Computed values

- monoclinic ordered PdSi0.5Ge0.5 [P21], uniaxially strained by -3% along [010], zero transverse strain: PBEsol (remark: doubtful: it relaxed to a cell whose proportions differ from the given one's by over 8%) density of states within about 0.2 eV of the Fermi level 0.293 states/eV per atom, energy relative to the unstrained cell 10.38 meV/atom, uniaxial stress, positive in tension -7.955 GPa
- PtNi2 [P2/m], +1.5% biaxial strain in the (001) plane, other dimensions held: PBEsol density of states within about 0.2 eV of the Fermi level 1.640 states/eV per atom, spin polarisation near the Fermi level -62.45 %, largest spin moment on one atom 0.760 μB, energy relative to the unstrained cell 8.981 meV/atom, mean in-plane stress, positive in tension 7.817 GPa
- tetragonal O6RuSr2Ti [P4/mmm], at 2 GPa: AM05 (remark: doubtful) density of states within about 0.2 eV of the Fermi level 0.365 states/eV per atom, largest spin moment on one atom 0.000 μB
- rhombohedral GeMgSi [R3m]: TPSS density of states within about 0.2 eV of the Fermi level 0.268 states/eV per atom, mean Fermi velocity 7.574 10⁵ m/s
- rhombohedral AuPd [R-3m]: PBEsol (remark: doubtful) density of states within about 0.2 eV of the Fermi level 0.652 states/eV per atom
- monoclinic Cu3Pt [C2/m], -0.75% (100) biaxial strain: r2SCAN density of states within about 0.2 eV of the Fermi level 0.343 states/eV per atom, mean Fermi velocity 7.086 10⁵ m/s, energy relative to the unstrained cell 1.723 meV/atom, mean in-plane stress, positive in tension -2.594 GPa
- HfS2Se2Sn, freestanding sheet: rev-vdW-DF2 density of states within about 0.2 eV of the Fermi level 0.227 states/eV per atom
- AuIn2Sn2 [Aea2]: r2SCAN (remark: doubtful) density of states within about 0.2 eV of the Fermi level 0.383 states/eV per atom
- C15 Co2Hf: PBE density of states within about 0.2 eV of the Fermi level 1.278 states/eV per atom, spin polarisation near the Fermi level -43.18 %, largest spin moment on one atom 0.751 μB
- beta-Si2Sr, uniaxial strain ε = +1.2% along [001]: r2SCAN density of states within about 0.2 eV of the Fermi level 0.285 states/eV per atom, energy relative to the unstrained cell 1.382 meV/atom, uniaxial stress, positive in tension 1.689 GPa
- hexagonal BiS4Sb [P-6m2]: PBEsol density of states within about 0.2 eV of the Fermi level 0.629 states/eV per atom
- delta′-NTi2 [I41/amd], +1.5% (001) biaxial strain: AM05 density of states within about 0.2 eV of the Fermi level 0.458 states/eV per atom, energy relative to the unstrained cell 8.464 meV/atom, mean in-plane stress, positive in tension 6.580 GPa